Calculated properties

Calculations on Cu₃Mn (I4/mmm, No. 139) with r2SCAN yield a shortest Cu–Cu distance of 2.59 angstrom and a shortest Mn–Cu bond length of 2.59 angstrom.
Calculations on In₈CaLi₄ (I4/mmm, No. 139) with r2SCAN yield an ε1 at 633 nm of -17 and an imaginary permittivity ε″ at 633 nm of 23.
Calculations on Zn₂Co₂Mn (R3̄m, No. 166) with r2SCAN yield a volume-normalised absorption cross-section of a small spherical particle in water over 400–700 nm of 16 μm²/μm³ and a volume-normalised absorption cross-section of a small spherical particle in water over 700–1350 nm of 8.0 μm²/μm³.
Calculations on PtSr (Cmcm, No. 63) with r2SCAN yield a Vzz at the Sr nucleus of -2.51 ×10²¹ V/m², an asymmetry parameter of the electric field gradient at Sr of 0.69, a Sr NQCC (absolute value) of 18.5 MHz and a max. NQR freq. (Sr) of 2.97 MHz.
With r2SCAN, we obtain for CaPdAl (Pbcm) an E_form of -0.76 eV/atom.
Calculations on V5Mo3 (Cmmm) with r2SCAN yield an interband part of Im ε(ω) at a photon energy of 0.5 eV of 71, an interband part of Im ε(ω) at a photon energy of 0.75 eV of 38, an interband part of Im ε(ω) at a photon energy of 1 eV of 30, an interband part of Im ε(ω) at a photon energy of 1.25 eV of 30, an interband part of Im ε(ω) at a photon energy of 1.5 eV of 32 and an interband part of Im ε(ω) at a photon energy of 2 eV of 27.
With r2SCAN, we obtain for Sn₂Pd₂Mg₂La (R3̄m, No. 166) a spectral reflectance R(λ) at 450 nm of 40 %, a spectral reflectance R(λ) at 550 nm of 41 %, a spectral reflectance R(λ) at 633 nm of 37 % and a spectral reflectance R(λ) at 650 nm of 36 %.
With HSE06, we obtain for Tl2MgTe2 (Ibam) a theoretical min. direct gap of 1.81 eV, a theoretical energy gap including spin-orbit interaction of 1.46 eV and a theoretical lowest direct bandgap including spin-orbit interaction of 1.50 eV.
With r2SCAN, we obtain for KB6 (Pm-3m) an average volume per atom of 10.7 Å3/atom.
Calculations on Y₁₃La₃O₂₄ (P1, No. 1) with r2SCAN yield a mean Bader charge on lanthanum atoms of 2.09 e, a mean Bader charge on yttrium atoms of 2.21 e and a mean Bader charge on oxygen atoms of -1.46 e.
With r2SCAN, we obtain for In₄Pd (I4/mmm, No. 139) a theoretical band gap Eg of 0.00 eV.
Calculations on Y2Al (Cmcm) with r2SCAN yield an Y 4d contribution to N(EF) in states per eV per Y atom of 0.85 and an Al 3p contribution to N(EF) in states per eV per Al atom of 0.42.